formula, system, functional, remark, reaction energy without zero-point or thermal corrections [eV], "Gibbs reaction energy at 200 °C, all gases at 1 bar each [eV]", "Gibbs reaction energy at 300 °C, all gases at 1 bar each [eV]", "Gibbs reaction energy at 400 °C, all gases at 1 bar each [eV]"
reaction RuCl2(CO)3(g) + 2/3 SiH3CH3(g) → Ru(s) + 2/3 SiCl3CH3(g) + 3 CO(g) + H2(g), -, r²SCAN+rVV10//rev-vdW-DF2, "this method missed its lab check, putting depositions too far uphill", 0.60, -1.42, -1.80, -2.18
reaction Mo((CH3)3CN)2(N(CH3)2)2(g) + 4 O3(g) → Mo(s) + 12 CO(g) + 15 H2(g) + 2 N2(g), -, optB88-vdW//rev-vdW-DF2, "this method missed its lab check, putting depositions too far uphill", -9.53, -28.92, -32.21, -35.52
reaction Ir(acac)(CO)2(g) + 3 HCOOH(g) → Ir(s) + 10 CO(g) + 13/2 H2(g), acac: acetylacetonate, r²SCAN+rVV10//rev-vdW-DF2, "this method missed its lab check, putting depositions too far uphill", 12.94, 2.74, 1.00, -0.74